[LAK on r²SCAN geometries] amorphous InGaZnO4 of low density (4.75 g/cm³), O atom (bonded to 1 In, 1 Ga and 1 Zn; 3.44 Å from the defect) at interstitial H (charge +1; as a hydroxyl; nearest metals Ga at 2.4 Å, In at 2.7 Å, Zn at 2.9 Å, In at 2.9 Å and Zn at 3.2 Å) (remark: such values missed their lab check; a learned potential made the glass): NQCC C_Q for ¹⁷O = 5.25 MHz